First-principles data

WMoAl4 (F222) was studied in EAM (force field) (remark: doubtful: it relaxed to a cell whose proportions differ from the given one's by over 8%), where its lowest zone-centre optic mode frequency (negative when imaginary) equals 66.43 1/cm.

monoclinic HfNb (No. 11) was studied in vdW-DF, where its mean density of states in a window of roughly ±0.2 eV centred on E$_F$ equals 1.425 states/eV per atom, its avg. Fermi velocity v$_F$ equals 2.790 10⁵ m/s, its modulus of rigidity (Hill average) equals 33.50 GPa, its E$_{VRH}$ equals 92.30 GPa, its polycrystalline Poisson's ratio ν (Hill average) equals 0.378 and its longitudinal wave velocity of the polycrystalline aggregate equals 3.959 km/s.

Within PBEsol, monoclinic ordered Si$_{0.5}$Ge$_{0.5}$ (No. 11) (under biaxial strain of +2.4% in the (001) plane, other dimensions fixed) (remark: doubtful: the gap is so narrow that the bands may be inverted) is found to have a conduction-band effective mass of 0.14 m_e.

Within MACE-MPA-0 (machine-learned potential), CuGaO2 (R3m) is found to have a modulus of rigidity (Hill average) of 25.00 GPa, an E$_{VRH}$ of 69.03 GPa, an elastic constant C$_{11}$ of 188.3 GPa, an elastic constant C$_{12}$ of 128.9 GPa, an elastic constant C$_{13}$ of 63.63 GPa and an elastic constant C$_{33}$ of 89.71 GPa.

Within PBEsol, CaCu5-type LaCo$_5$ (No. 191) (biaxially strained by +1% in the (0001) plane) is found to have a lattice constant a of 4.992 Å, a c lattice constant of 3.887 Å, a mass per unit volume of 8.582 g/cm^3, a nearest-neighbor distance averaged over all atoms of 2.497 Å, a distance from lanthanum to the closest atom in its first coordination shell of 2.882 Å and a maximum distance from La to its first-shell neighbors of 3.163 Å. As measured, unstrained LaCo5 (P6/mmm) has a = 5.105, c = 3.966 Å and a density of 8.03 g/cm³ (X-ray density).

rhombohedral Pb$_5$Sb (No. 155) was studied in PBE, where its mean density of states in a window of roughly ±0.2 eV centred on E$_F$ equals 0.522 states/eV per atom.

Within rigid-ion Morse (force field), MgZnO2 (Pm) (-0.75% biaxial strain in the (001) plane) is found to have a cell volume per atom of 11.8 Å3/atom.

orthorhombic La$_2$Co$_3$Cu$_3$ (No. 47) was studied in RPBE (remark: doubtful), where its mean density of states in a window of roughly ±0.2 eV centred on E$_F$ equals 0.623 states/eV per atom.

Within PBE, trigonal ordered Ga$_{0.5}$Al$_{0.5}$As (No. 156) is found to have a calculated lowest direct bandgap of 0.757 eV.

Within PBE, tetragonal CsRbBa$_2$Cl$_6$ (No. 123) (remark: doubtful) is found to have a harmonic mean of the directional hole effective masses of 3.186 m_e.

Cs3NbO8 (I-42m) was studied in HSE06@PBE, where its calculated lowest direct bandgap equals 5.263 eV.

orthorhombic In$_2$GaP$_3$ (No. 44) (under +6.75% shear between [010] and [001]) was studied in LDA, where its lowest zone-centre optic mode frequency (negative when imaginary) equals 67.02 1/cm.